Computed values

When the copper-zinc pair (Cu_i–Zn_Si) in Si (net spin 2 μB at charge +1 and 1 μB at charge 0) is calculated with HISS (remark: the spin is unsure; this method missed its lab check), the ε(1+/0) − Ev is 0.16 eV and the Ec − ε(1+/0) is 1.26 eV.

When an intermediate in the gas-phase ligand metathesis Ga(C2H5)2(CH3) + Al(CH3)3 → Ga(C2H5)(CH3)2 + Al(C2H5)(CH3)2 (singlet, with both the old and the new bonds) is calculated with ωB97X-D3(BJ), the Al-C bond distance (bond that forms during the reaction) is 2.16 Å and the MBO of the Al–C bond that forms in the reaction is 0.53.

We ran r²SCAN with a full core hole on an O atom (neighbours In at 2.04 Å (which has 6 O), In at 2.05 Å (5 O), In at 2.11 Å (6 O)) in a-In–Ga–Zn–O with cation ratio In:Ga:Zn = 10:1:1 (defect-free, quenched sample 5, 1 eV broadening, energy scale calibrated to ZnO's measured peak) (remark: such values missed their lab check; a learned potential made the glass) and found that its oxygen K-edge XAS onset (0.25 Mb cross-section threshold) is 531.36 eV, its center of gravity of the O K-edge absorption from 528 to 548 eV is 538.47 eV, its energy of the 1st of 3 peaks in the oxygen K-edge X-ray absorption spectrum is 533.2 eV, its absorption peak position E_peak at the O K edge (peak 2 of 3) is 537.2 eV and its hν at O K-edge XAS peak 3 of 3 is 539.2 eV.

We ran HSE on an N vacancy near the interface of SiO2 on GaN(1-100) (0.5 Å into the GaN from interface 1, at a site bonded to 3 Ga + 1 Si) (remark: one site in one model; a metastable level; the defect moves or rebonds away from this site; includes a wider rearrangement of the stack; this method missed its lab check) and found that its energy of the +3/+2 transition level relative to the valence-band edge of GaN is 2.08 eV, its EC − Et (+3/+2, GaN) is 1.13 eV, its (+3/+2) charge transition level above the VBM of amorphous SiO2 is 2.98 eV and its (+3/+2) charge transition level below the CBM of amorphous SiO2 is 4.50 eV.

We ran r²SCAN on hydrogen interstitial defect in a-In-W-O, In/W = 5/1 (remark: a learned potential made the glass; not checked against measurements; in r2SCAN it would probably ionise first at some sites) and found that its SD over sites of the lowest one-hop barrier from H on a metal to a hydroxyl, charge state -1 is 0.38 eV and its standard deviation over sites of the lowest single-hop migration barrier for H moving between metal atoms, charge state -1 is 0.24 eV.

We ran r²SCAN on a Zn atom (bonded to 4 O at 1.94 to 2.07 Å) in a-In–Ga–Zn–O with cation ratio In:Ga:Zn = 5:1:6 (defect-free, quenched sample 7) (remark: such values missed their lab check; a learned potential made the glass) and found that its QCC C_Q for Zn-67 is 27.1 MHz and its electric field gradient asymmetry parameter is 0.27.

We ran r²SCAN on Ga migration by the vacancy mechanism in TiAlN2 (I41/amd) (an ordered alloy, on N's site, paired with a vacancy of N) (remark: this method missed its lab check) and found that its Ea for diffusion at constant cv is 2.85 eV.

We ran LAK on r²SCAN geometries on tantalum-doped β-Ga2O3 (C2/m) at a doping level of 9.5×10²⁰ cm⁻³ (2.5% of the gallium sites) (periodic array of neutral dopants, site beside 6 O, at the undoped r2SCAN lattice, site symmetry m, no spin-orbit coupling) (remark: the same calculation in HSE06 missed its lab check) and found that its rigid-band electron optical mass along [100] of the dopant-free host at the same carrier concentration is 0.436 m_e, its m*_opt along b (rigid-band model of the undoped host at the same electron density) is 0.425 m_e and its rigid-band optical effective mass of the undoped host along c* at the same electron density is 0.419 m_e.